formula & case & functional & remark & reaction energy between isolated reactants and isolated products [eV] \\
\hline
a-HfO2 (6.7 OH/nm²) & reaction [C6H6N]* + ZrCl4 → Cl* + [C6H6N]ZrCl3 at a full inhibitor layer of aniline (bound by aniline + OH* → C6H6N* + H2O; 4.2 per nm²), less one molecule per cell,, in-plane cell area 1.19 nm² & optB88-vdW//r2SCAN+rVV10 & not checked against measurements; one patch of a glass that a learned potential made & 0.31 \\